Relaxed structures from a DFT study of Rh on Mo's site at the ⟨100⟩ edge dislocation in Mo (Im-3m)

They can include metastable forms and reference structures, such as a clean host or a free molecule. Learned potentials proposed many of the starting structures, and made any amorphous part.

The defect in the dipole's cell (Mo587Rh), relaxed in PBEsol with the first 376 atoms held:
588
Lattice="33.1361 0 0 0.0801 30.9729 2.2131 0 0 8.8525" pbc="T T T"
Mo 2.434 0.115 2.214
Mo 5.752 0.269 2.214
Mo 12.323 0.321 2.215
Mo 9.05 0.395 2.215
Mo 0.67 2.172 2.214
Mo 3.99 2.324 2.214
Mo 14.122 2.3 2.215
Mo 7.349 2.524 2.214
Mo 10.694 2.629 2.215
Mo 19.206 4.133 2.215
Mo 28.83 4.128 2.214
Mo 15.973 4.303 2.215
Mo 32.056 4.253 2.214
Mo 2.166 4.386 2.214
Mo 5.458 4.538 2.214
Mo 12.685 4.525 2.216
Mo 8.857 4.796 2.215
Mo 24.039 6.228 2.215
Mo 20.884 6.273 2.215
Mo 27.196 6.273 2.215
Mo 17.724 6.394 2.215
Mo 30.359 6.372 2.214
Mo 0.39 6.494 2.215
Mo 3.573 6.622 2.215
Mo 11.289 6.626 2.218
Mo 14.548 6.554 2.215
Mo 6.757 6.777 2.215
Mo 19.416 8.543 2.215
Mo 22.511 8.459 2.215
Mo 25.614 8.457 2.215
Mo 28.721 8.528 2.214
Mo 31.82 8.642 2.214
Mo 16.344 8.687 2.215
Mo 1.76 8.773 2.214
Mo 13.34 8.846 2.216
Mo 4.787 8.926 2.214
Mo 7.712 9.121 2.216
Mo 10.466 9.086 2.216
Mo 21.018 10.728 2.215
Mo 24.078 10.677 2.214
Mo 27.144 10.715 2.214
Mo 30.202 10.817 2.214
Mo 17.98 10.856 2.215
Mo 0.104 10.951 2.214
Mo 14.979 11.032 2.215
Mo 3.113 11.105 2.214
Mo 12.019 11.245 2.215
Mo 6.087 11.284 2.215
Mo 9.059 11.44 2.216
Mo 22.566 12.93 2.214
Mo 25.606 12.921 2.214
Mo 19.54 13.039 2.215
Mo 28.644 13.005 2.214
Mo 31.664 13.139 2.214
Mo 16.539 13.212 2.215
Mo 1.531 13.295 2.214
Mo 13.554 13.409 2.215
Mo 4.524 13.46 2.214
Mo 7.526 13.598 2.215
Mo 10.556 13.59 2.215
Mo 30.127 15.33 2.214
Mo 18.055 15.391 2.215
Mo 33.128 15.487 2.214
Mo 2.993 15.645 2.214
Mo 15.066 15.583 2.214
Mo 6.005 15.781 2.215
Mo 9.036 15.83 2.215
Mo 12.066 15.757 2.214
Mo 1.456 17.835 2.215
Mo 13.58 17.935 2.214
Mo 4.477 17.969 2.215
Mo 10.555 18.044 2.214
Mo 7.514 18.054 2.215
Mo 2.918 20.157 2.215
Mo 12.102 20.246 2.214
Mo 5.977 20.26 2.215
Mo 9.043 20.297 2.214
Mo 4.4 22.446 2.214
Mo 7.506 22.517 2.214
Mo 10.61 22.515 2.213
Mo 2.761 24.602 2.214
Mo 5.925 24.702 2.214
Mo 9.081 24.747 2.214
Mo 12.236 24.702 2.214
Mo 4.29 26.847 2.214
Mo 7.504 26.938 2.214
Mo 10.705 26.945 2.214
Mo 2.599 28.945 2.214
Mo 5.874 29.08 2.214
Mo 12.366 29.101 2.214
Mo 9.124 29.161 2.214
Mo 0.778 0.038 4.427
Mo 4.091 0.192 4.427
Mo 13.983 0.196 4.428
Mo 7.407 0.346 4.428
Mo 10.68 0.395 4.428
Mo 32.161 2.1 4.427
Mo 2.322 2.247 4.427
Mo 15.801 2.174 4.428
Mo 5.661 2.414 4.427
Mo 12.339 2.514 4.428
Mo 9 2.595 4.428
Mo 20.811 4.069 4.428
Mo 27.222 4.077 4.428
Mo 17.583 4.215 4.428
Mo 30.44 4.188 4.428
Mo 0.538 4.319 4.428
Mo 14.342 4.405 4.428
Mo 3.791 4.456 4.427
Mo 7.144 4.661 4.428
Mo 10.455 4.899 4.429
Mo 22.459 6.238 4.428
Mo 25.615 6.241 4.428
Mo 19.301 6.326 4.428
Mo 28.774 6.317 4.427
Mo 31.938 6.432 4.428
Mo 16.128 6.475 4.428
Mo 1.97 6.557 4.427
Mo 12.932 6.615 4.43
Mo 5.148 6.69 4.428
Mo 8.415 6.878 4.427
Mo 24.06 8.447 4.428
Mo 20.96 8.493 4.428
Mo 27.167 8.486 4.428
Mo 17.872 8.609 4.428
Mo 30.271 8.582 4.427
Mo 0.225 8.705 4.427
Mo 3.281 8.844 4.428
Mo 14.824 8.769 4.429
Mo 11.86 8.926 4.429
Mo 6.259 9.002 4.428
Mo 9.098 9.301 4.43
Mo 22.546 10.692 4.428
Mo 25.611 10.685 4.427
Mo 19.496 10.786 4.428
Mo 28.675 10.76 4.427
Mo 16.474 10.94 4.428
Mo 31.725 10.88 4.427
Mo 1.613 11.026 4.427
Mo 13.495 11.123 4.428
Mo 4.602 11.191 4.428
Mo 7.555 11.398 4.428
Mo 10.557 11.389 4.429
Mo 24.086 12.912 4.427
Mo 21.05 12.973 4.428
Mo 27.127 12.953 4.427
Mo 18.036 13.118 4.428
Mo 30.156 13.068 4.427
Mo 0.031 13.216 4.427
Mo 15.046 13.31 4.428
Mo 3.028 13.378 4.427
Mo 6.022 13.54 4.428
Mo 12.062 13.508 4.428
Mo 9.043 13.622 4.428
Mo 31.628 15.407 4.428
Mo 16.56 15.487 4.427
Mo 1.492 15.567 4.427
Mo 4.498 15.715 4.428
Mo 13.567 15.676 4.427
Mo 7.518 15.821 4.428
Mo 10.553 15.811 4.428
Mo 33.089 17.759 4.428
Mo 2.965 17.906 4.428
Mo 15.084 17.856 4.427
Mo 5.994 18.022 4.428
Mo 12.071 18.002 4.427
Mo 9.035 18.062 4.428
Mo 1.396 20.094 4.428
Mo 4.446 20.214 4.428
Mo 13.624 20.189 4.427
Mo 7.51 20.289 4.427
Mo 10.575 20.283 4.427
Mo 2.85 22.392 4.428
Mo 5.954 22.488 4.427
Mo 9.06 22.527 4.427
Mo 12.161 22.481 4.427
Mo 4.346 24.657 4.427
Mo 7.506 24.734 4.427
Mo 10.661 24.736 4.427
Mo 2.68 26.786 4.427
Mo 5.898 26.898 4.427
Mo 12.31 26.905 4.427
Mo 9.107 26.956 4.427
Mo 0.96 28.874 4.427
Mo 4.24 29.016 4.427
Mo 14.005 29.014 4.428
Mo 7.503 29.132 4.427
Mo 10.745 29.151 4.428
Mo 2.434 0.115 6.641
Mo 5.753 0.269 6.64
Mo 12.323 0.321 6.641
Mo 9.05 0.395 6.641
Mo 0.67 2.172 6.641
Mo 3.99 2.324 6.64
Mo 14.122 2.3 6.641
Mo 7.349 2.524 6.641
Mo 10.694 2.629 6.641
Mo 19.206 4.133 6.641
Mo 28.83 4.128 6.641
Mo 15.973 4.303 6.641
Mo 32.056 4.253 6.641
Mo 2.166 4.386 6.641
Mo 5.458 4.538 6.64
Mo 12.685 4.525 6.642
Mo 8.857 4.797 6.641
Mo 24.039 6.228 6.641
Mo 20.884 6.273 6.641
Mo 27.196 6.273 6.641
Mo 17.724 6.394 6.641
Mo 30.359 6.372 6.64
Mo 0.39 6.494 6.641
Mo 3.573 6.622 6.641
Mo 11.289 6.626 6.643
Mo 14.548 6.554 6.642
Mo 6.757 6.777 6.641
Mo 19.416 8.543 6.641
Mo 22.511 8.459 6.641
Mo 25.614 8.457 6.641
Mo 28.721 8.528 6.641
Mo 31.82 8.642 6.64
Mo 16.344 8.687 6.642
Mo 1.76 8.773 6.64
Mo 13.34 8.846 6.643
Mo 4.787 8.926 6.641
Mo 7.712 9.121 6.642
Mo 10.466 9.086 6.643
Mo 21.018 10.728 6.641
Mo 24.078 10.677 6.641
Mo 27.144 10.715 6.64
Mo 30.202 10.817 6.64
Mo 17.98 10.856 6.641
Mo 0.104 10.951 6.64
Mo 14.979 11.032 6.641
Mo 3.113 11.105 6.64
Mo 12.019 11.245 6.641
Mo 6.087 11.284 6.641
Mo 9.059 11.44 6.642
Mo 22.566 12.93 6.641
Mo 25.606 12.921 6.64
Mo 19.54 13.039 6.641
Mo 28.644 13.005 6.64
Mo 31.664 13.139 6.64
Mo 16.539 13.212 6.641
Mo 1.531 13.295 6.64
Mo 13.554 13.409 6.641
Mo 4.524 13.46 6.64
Mo 7.526 13.598 6.641
Mo 10.556 13.59 6.641
Mo 30.127 15.33 6.64
Mo 18.055 15.391 6.641
Mo 33.128 15.487 6.64
Mo 2.993 15.645 6.641
Mo 15.066 15.583 6.64
Mo 6.005 15.781 6.641
Mo 9.036 15.83 6.641
Mo 12.066 15.757 6.641
Mo 1.456 17.835 6.641
Mo 13.58 17.935 6.64
Mo 4.477 17.969 6.641
Mo 10.555 18.044 6.64
Mo 7.514 18.054 6.641
Mo 2.918 20.157 6.641
Mo 12.102 20.246 6.64
Mo 5.977 20.26 6.641
Mo 9.043 20.297 6.64
Mo 4.4 22.446 6.641
Mo 7.506 22.517 6.64
Mo 10.61 22.515 6.64
Mo 2.761 24.602 6.641
Mo 5.925 24.702 6.64
Mo 9.081 24.747 6.64
Mo 12.236 24.702 6.64
Mo 4.29 26.847 6.64
Mo 7.504 26.938 6.64
Mo 10.705 26.945 6.64
Mo 2.599 28.945 6.64
Mo 5.874 29.08 6.64
Mo 12.366 29.101 6.641
Mo 9.124 29.161 6.64
Mo 0.778 0.038 8.854
Mo 4.091 0.192 8.854
Mo 13.983 0.196 8.854
Mo 7.407 0.346 8.854
Mo 10.68 0.395 8.855
Mo 32.161 2.1 8.854
Mo 2.322 2.247 8.854
Mo 15.801 2.174 8.855
Mo 5.661 2.414 8.854
Mo 12.339 2.514 8.855
Mo 9 2.595 8.855
Mo 20.811 4.069 8.854
Mo 27.222 4.077 8.854
Mo 17.583 4.215 8.854
Mo 30.44 4.188 8.854
Mo 0.538 4.319 8.854
Mo 14.341 4.405 8.855
Mo 3.791 4.456 8.854
Mo 7.144 4.661 8.855
Mo 10.456 4.897 8.856
Mo 22.459 6.238 8.855
Mo 25.615 6.241 8.855
Mo 19.301 6.326 8.855
Mo 28.774 6.317 8.854
Mo 31.938 6.432 8.855
Mo 16.128 6.475 8.855
Mo 1.97 6.557 8.854
Mo 12.932 6.615 8.857
Mo 5.148 6.69 8.855
Mo 8.415 6.878 8.854
Mo 24.06 8.447 8.855
Mo 20.96 8.493 8.855
Mo 27.167 8.486 8.854
Mo 17.872 8.609 8.855
Mo 30.271 8.582 8.854
Mo 0.225 8.705 8.854
Mo 3.281 8.844 8.854
Mo 14.824 8.769 8.856
Mo 11.86 8.926 8.856
Mo 6.259 9.002 8.855
Mo 9.098 9.301 8.856
Mo 22.546 10.692 8.854
Mo 25.611 10.685 8.854
Mo 19.496 10.786 8.855
Mo 28.675 10.76 8.854
Mo 16.474 10.94 8.855
Mo 31.725 10.88 8.854
Mo 1.613 11.026 8.854
Mo 13.495 11.123 8.855
Mo 4.602 11.192 8.854
Mo 7.555 11.398 8.854
Mo 10.557 11.389 8.855
Mo 24.086 12.912 8.854
Mo 21.05 12.973 8.854
Mo 27.127 12.953 8.854
Mo 18.036 13.118 8.855
Mo 30.156 13.068 8.854
Mo 0.031 13.216 8.854
Mo 15.046 13.31 8.855
Mo 3.028 13.378 8.854
Mo 6.022 13.54 8.855
Mo 12.062 13.508 8.855
Mo 9.043 13.622 8.855
Mo 31.628 15.407 8.854
Mo 16.56 15.487 8.854
Mo 1.492 15.567 8.854
Mo 4.498 15.715 8.855
Mo 13.567 15.676 8.854
Mo 7.518 15.821 8.855
Mo 10.553 15.811 8.854
Mo 33.089 17.759 8.855
Mo 2.965 17.906 8.854
Mo 15.084 17.856 8.854
Mo 5.994 18.022 8.855
Mo 12.071 18.002 8.854
Mo 9.035 18.062 8.854
Mo 1.396 20.094 8.855
Mo 4.446 20.214 8.854
Mo 13.624 20.189 8.854
Mo 7.51 20.289 8.854
Mo 10.575 20.283 8.854
Mo 2.85 22.392 8.854
Mo 5.954 22.488 8.854
Mo 9.06 22.527 8.854
Mo 12.161 22.481 8.854
Mo 4.346 24.657 8.854
Mo 7.506 24.734 8.854
Mo 10.661 24.736 8.853
Mo 2.68 26.786 8.854
Mo 5.898 26.898 8.854
Mo 12.31 26.905 8.854
Mo 9.107 26.956 8.854
Mo 0.96 28.874 8.854
Mo 4.24 29.016 8.854
Mo 14.005 29.014 8.854
Mo 7.503 29.132 8.854
Mo 10.745 29.151 8.854
Mo 15.674 0.061 2.215
Mo 24.003 1.813 2.215
Mo 20.757 1.89 2.214
Mo 27.246 1.885 2.215
Mo 30.518 2.025 2.214
Mo 17.467 2.067 2.215
Mo 22.42 4.032 2.215
Mo 25.62 4.034 2.215
Mo 24.086 15.148 2.212
Mo 21.059 15.221 2.212
Mo 27.114 15.198 2.21
Mo 22.572 17.393 2.208
Mo 25.594 17.384 2.211
Mo 28.596 17.513 2.211
Mo 19.57 17.559 2.212
Mo 31.59 17.677 2.214
Mo 16.582 17.761 2.214
Mo 24.074 19.562 2.192
Mo 21.106 19.707 2.212
Mo 27.042 19.682 2.219
Mo 18.143 19.934 2.212
Mo 30.01 19.865 2.213
Mo 33.017 20.023 2.216
Mo 15.14 20.117 2.214
Mo 22.674 21.841 2.206
Mo 25.441 21.835 2.23
Mo 28.341 22.049 2.217
Mo 19.792 22.104 2.215
Mo 31.361 22.199 2.215
Mo 1.301 22.333 2.215
Mo 16.779 22.283 2.214
Mo 13.707 22.432 2.214
Mo 21.827 24.235 2.185
Mo 26.305 24.198 2.165
Mo 29.546 24.346 2.215
Mo 18.581 24.41 2.217
Mo 32.727 24.479 2.216
Mo 15.403 24.579 2.214
Mo 24.043 26.145 2.182
Mo 20.484 26.424 2.223
Mo 27.661 26.408 2.215
Mo 30.947 26.583 2.216
Mo 1.061 26.721 2.214
Mo 17.172 26.665 2.217
Mo 13.923 26.841 2.214
Mo 22.399 28.399 2.218
Mo 25.73 28.396 2.2
Mo 29.115 28.636 2.214
Mo 19.015 28.678 2.215
Mo 32.442 28.8 2.214
Mo 15.66 28.907 2.215
Mo 24.072 30.575 2.213
Mo 20.789 30.69 2.22
Mo 27.354 30.683 2.215
Mo 17.44 30.913 2.216
Mo 30.675 30.853 2.215
Mo 22.382 1.833 4.428
Mo 25.621 1.832 4.428
Mo 19.114 1.97 4.425
Mo 28.876 1.952 4.427
Mo 24.018 4.019 4.428
Mo 22.57 15.166 4.427
Mo 25.603 15.156 4.427
Mo 19.555 15.295 4.428
Mo 28.623 15.257 4.426
Mo 24.081 17.362 4.427
Mo 27.1 17.431 4.427
Mo 21.064 17.46 4.427
Mo 30.093 17.594 4.428
Mo 18.077 17.66 4.427
Mo 22.576 19.573 4.426
Mo 25.568 19.572 4.427
Mo 19.632 19.836 4.427
Mo 28.522 19.78 4.427
Mo 31.509 19.947 4.428
Mo 16.648 20.031 4.427
Mo 24.027 21.693 4.425
Mo 21.265 22.008 4.425
Mo 26.861 21.974 4.426
Mo 29.836 22.128 4.427
Mo 18.296 22.191 4.426
Mo 32.893 22.27 4.428
Mo 15.248 22.365 4.427
Mo 24.658 24.139 4.423
Mo 20.191 24.313 4.426
Mo 27.927 24.279 4.427
Mo 31.133 24.416 4.427
Mo 1.177 24.543 4.427
Mo 17.003 24.497 4.427
Mo 13.822 24.649 4.427
Mo 22.447 26.184 4.428
Mo 25.934 26.298 4.427
Mo 29.31 26.507 4.427
Mo 18.827 26.56 4.427
Mo 32.578 26.654 4.427
Mo 15.546 26.757 4.428
Mo 24.08 28.355 4.427
Mo 20.749 28.51 4.427
Mo 27.434 28.534 4.428
Mo 30.786 28.72 4.428
Mo 17.332 28.796 4.428
Mo 22.439 30.606 4.427
Mo 25.707 30.601 4.428
Mo 19.127 30.793 4.427
Mo 29.015 30.768 4.428
Mo 32.337 30.933 4.427
Mo 15.674 0.06 6.641
Mo 24.003 1.814 6.641
Mo 20.755 1.89 6.641
Mo 27.246 1.885 6.641
Mo 30.516 2.023 6.641
Mo 17.467 2.065 6.641
Mo 22.42 4.034 6.641
Mo 25.62 4.034 6.641
Mo 24.086 15.148 6.641
Mo 21.059 15.221 6.643
Mo 27.115 15.197 6.643
Mo 22.572 17.394 6.645
Mo 25.593 17.383 6.643
Mo 28.596 17.513 6.643
Mo 19.57 17.559 6.642
Mo 31.591 17.677 6.641
Mo 16.581 17.761 6.641
Mo 21.106 19.707 6.641
Mo 27.042 19.682 6.634
Mo 18.143 19.933 6.641
Mo 30.01 19.865 6.642
Mo 33.017 20.023 6.641
Mo 15.14 20.117 6.639
Mo 22.673 21.84 6.646
Mo 25.441 21.835 6.621
Mo 28.34 22.048 6.636
Mo 19.792 22.105 6.637
Mo 31.36 22.199 6.64
Mo 1.301 22.333 6.64
Mo 16.779 22.284 6.64
Mo 13.707 22.431 6.64
Mo 29.546 24.345 6.639
Mo 18.581 24.41 6.637
Mo 32.727 24.479 6.639
Mo 15.403 24.579 6.64
Mo 20.483 26.424 6.631
Mo 27.66 26.407 6.64
Mo 30.947 26.583 6.639
Mo 1.061 26.721 6.64
Mo 17.171 26.665 6.638
Mo 13.923 26.841 6.641
Mo 22.4 28.399 6.636
Mo 29.115 28.636 6.642
Mo 19.015 28.678 6.639
Mo 32.442 28.8 6.641
Mo 15.66 28.907 6.64
Mo 24.073 30.574 6.642
Mo 20.789 30.69 6.634
Mo 27.354 30.683 6.64
Mo 17.441 30.913 6.639
Mo 30.675 30.853 6.64
Mo 24.074 19.562 6.66
Mo 21.828 24.236 6.668
Mo 26.305 24.197 6.688
Mo 24.05 26.144 6.673
Mo 25.731 28.397 6.656
Mo 22.382 1.833 8.853
Mo 25.621 1.832 8.854
Mo 19.114 1.97 8.855
Mo 28.876 1.952 8.855
Mo 24.018 4.019 8.854
Mo 22.57 15.171 8.854
Mo 25.603 15.16 8.853
Mo 19.555 15.296 8.854
Mo 28.623 15.257 8.853
Mo 24.082 17.367 8.853
Mo 27.095 17.447 8.853
Mo 21.069 17.474 8.853
Mo 30.092 17.594 8.854
Mo 18.077 17.659 8.853
Mo 22.606 19.646 8.852
Mo 25.545 19.629 8.853
Mo 19.632 19.831 8.853
Mo 28.519 19.781 8.853
Mo 31.509 19.947 8.854
Mo 16.648 20.032 8.853
Mo 26.867 21.947 8.852
Mo 21.282 21.983 8.852
Mo 24.082 22.109 8.852
Mo 29.846 22.12 8.854
Mo 18.301 22.192 8.853
Mo 32.897 22.269 8.854
Mo 15.248 22.364 8.853
Mo 20.161 24.295 8.853
Mo 28.001 24.255 8.853
Mo 31.15 24.412 8.854
Mo 1.181 24.542 8.853
Mo 16.997 24.496 8.853
Mo 13.822 24.649 8.853
Rh 24.076 24.573 8.855
Mo 22.107 26.282 8.852
Mo 26.052 26.254 8.854
Mo 29.328 26.506 8.853
Mo 18.815 26.56 8.853
Mo 32.579 26.654 8.854
Mo 15.546 26.758 8.854
Mo 24.065 28.341 8.854
Mo 27.449 28.536 8.854
Mo 20.689 28.555 8.853
Mo 30.789 28.724 8.854
Mo 17.328 28.798 8.854
Mo 22.439 30.604 8.854
Mo 25.708 30.602 8.854
Mo 19.12 30.802 8.854
Mo 29.014 30.771 8.854
Mo 32.336 30.933 8.854
